First-principles data

| formula | space group | system | method | remark | result |
|---|---|---|---|---|---|
| ScBa2O3F | I4mm | F-site vacancy | HSE06 hybrid DFT | - | transition level above valence band (+1/0) 3.16 eV; transition level below conduction band (+1/0) 1.87 eV; transition level above valence band (0/-1) 4.42 eV; transition level below conduction band (0/-1) 0.62 eV |
| bixbyite In2O3 | Ia-3 | complex of Mg incorporated on the In sublattice and Zr incorporated on the In sublattice | HSE06 hybrid DFT | the host may rearrange around Mg_In(+1) | binding energy (positive if they attract) (Fermi level at the host's own trapped hole's level) -0.12 eV |
| Fe6MnGe6 | P6/mmm | neutral Mn-site vacancy, Mn-rich | r2SCAN meta-GGA | - | formation energy 0.6 eV |
| Ga2ZnSe4 | P-42m | Ga-site vacancy | r²SCAN with HSE06 band edges | further charges may be stable | zero phonon line (hole capture at charge -1) 1.09 eV; relaxation energy (hole capture at charge -1) 0.32 eV; mean phonon energy (hole capture at charge -1) 14 meV; lower bound on the Huang Rhys factor (hole capture at charge -1) 22.6; classical barrier to nonradiative capture (hole capture at charge -1) 0.46 eV; emission peak if radiative (hole capture at charge -1) 0.77 eV |